Calculations on Sn2Ge3 in R-3m with LDA yield a formation energy of 0.06 eV per atom.